Task: estimate the DFT (PBEsol) result for the band of the bend of SiH bonded to Ge and two Si (2 modes per cell) at the reacting site after the step GeH3* → GeH* + H2(g) (at two bonded surface atoms (Ge-GeH3 and Ge-H)) on Si(110) slab with H atoms on the remaining surface sites (1.3 nm² cell) (remark: not checked against measurements; the product may have lower forms; rough, from few k-points).
Answer: infrared intensity (per cell, summed over both in-plane directions) 520 km/mol

Q: What does r²SCAN+rVV10 give for the band of the bend of CH bonded to two C and Ru (mixed with the C-C stretch of CH bonded to two C and Ru; the 3rd highest in wavenumber of 5 such; 2 modes per cell) at the reacting site after the step O-H* + RuCp2 → O-Ru(C5H5)* + CpH on α-cristobalite SiO$_{2}$(101) slab bearing 4.9 single silanols (≡Si-OH) per square nanometer of surface (1.6 nm² cell) (remark: not checked against measurements; the product may have lower forms)?
A: The infrared intensity (per cell, field normal to the surface) is 3.2 km/mol.